Computed values

r²SCAN predicts that the (10-11) surface of Nb5Si3 [P63/mcm] has a vacuum work function of 3.88 eV.

r²SCAN predicts that the (1 0 3) Ga$_{10}$NiY$_3$ surface [Pmmm, no. 47] (non-spin-polarized) has a vacuum work function of 3.92 eV.

r²SCAN predicts that the (1 1 2) CuNbSi$_2$ surface [P4/nmm, no. 129] has a vacuum work function of 4.68 eV.

r²SCAN gives the (0 1 0) Co$_2$Ge$_3$ surface [C2/c, no. 15] a vacuum work function of 4.59 eV.

r²SCAN gives the (3 1 1) Mo$_3$W surface [Fm$\bar{3}$m, no. 225] a vacuum work function of 3.91 eV.

r²SCAN gives the (1 1 0) CdPdY$_4$ surface [F$\bar{4}$3m, no. 216] a vacuum work function of 3.35 eV.

r2SCAN+rVV10 predicts that the (01$\bar{1}$5) In$_3$Sr$_4$Li surface [R$\bar{3}$m, no. 166] has a vacuum work function of 2.89 eV.

r2SCAN+rVV10 gives the (1 0 $\bar{1}$) Nb$_2$Se$_3$ surface [P2$_1$/m, no. 11] a vacuum work function of 4.84 eV.

r²SCAN predicts that the (1 0 $\bar{1}$) SnAg$_3$Mg surface [P2$_1$/m, no. 11] has a vacuum work function of 4.18 eV.

r²SCAN predicts that the (0 2 3) Sc$_4$GeS$_2$ surface [Cmcm, no. 63] has a vacuum work function of 3.13 eV.

r²SCAN gives the (1 1 0) B2 CoHf surface [Pm$\bar{3}$m, no. 221] a vacuum work function of 4.13 eV.

r²SCAN predicts that the (3 1 1) In$_2$Rh$_6$Si surface [Fm$\bar{3}$m, no. 225] has a vacuum work function of 4.68 eV.

r2SCAN+rVV10 predicts that the (10$\bar{1}$4) Bi$_{10}$Te$_3$ surface [R$\bar{3}$m, no. 166] has a vacuum work function of 4.12 eV.

r²SCAN gives the (1 0 1) Cu$_3$Li$_2$ surface [P$\bar{1}$, no. 2] a vacuum work function of 2.90 eV.

r²SCAN predicts that the (2 0 1) CoSc$_3$Si$_2$ surface [Pnma, no. 62] has a vacuum work function of 3.76 eV.

r2SCAN+rVV10 gives the (0 0 1) CuPd$_6$Mn$_2$ surface [P4$_2$/mnm, no. 136] a vacuum work function of 4.71 eV.

r²SCAN gives the (1 1 6) InPt$_2$ surface [I4$_1$/amd, no. 141] a vacuum work function of 4.77 eV.

r2SCAN+rVV10 predicts that the (201) surface of LaSnO [P4/nmm] has a vacuum work function of 3.12 eV.

r²SCAN predicts that the (0 0 1) ZnIrHf surface [Pnma, no. 62] has a vacuum work function of 3.79 eV.

r²SCAN gives the (3 1 2) Zn$_2$Cu$_4$Y surface [I4/mmm, no. 139] a vacuum work function of 3.72 eV.

r²SCAN gives the (1 0 0) Co$_2$Zr$_6$N surface [C2/m, no. 12] a vacuum work function of 3.83 eV.

r²SCAN gives the (211) surface of Zr5Si3 [I4/mcm] a vacuum work function of 3.15 eV.

r²SCAN predicts that the (1 0 3) CoNb$_2$ surface [I4/mcm, no. 140] (non-spin-polarized) has a vacuum work function of 3.97 eV.

r²SCAN predicts that the (10$\bar{1}$0) AlZr$_4$C$_3$ surface [P6$_3$/mmc, no. 194] has a vacuum work function of 3.33 eV.

r2SCAN+rVV10 predicts that the (1 1 0) Pb$_4$KS$_5$ surface [I4/m, no. 87] has a vacuum work function of 4.16 eV.

r²SCAN gives the (10$\bar{1}$2) Hf$_3$Sc surface [P6$_3$/mmc, no. 194] a vacuum work function of 3.48 eV.

r²SCAN gives the (0 0 1) Al$_{11}$Se$_{16}$ surface [P$\bar{4}$m2, no. 115] a vacuum work function of 3.92 eV.

r²SCAN gives the (0 0 1) OsHf$_3$ surface [I$\bar{4}$2m, no. 121] a vacuum work function of 3.45 eV.

r²SCAN predicts that the (1 1 $\bar{1}$) Mo$_4$Nb surface [C2/m, no. 12] has a vacuum work function of 3.92 eV.

r²SCAN gives the (11$\bar{2}$0) V$_3$Ta$_2$Si surface [P6$_3$/mmc, no. 194] a vacuum work function of 3.72 eV.

r²SCAN predicts that the (110) surface of PtTl2 [I4/mcm] has a vacuum work function of 3.78 eV.

r²SCAN predicts that the (21$\bar{3}$0) NiAs-type SnIr surface has a vacuum work function of 4.63 eV.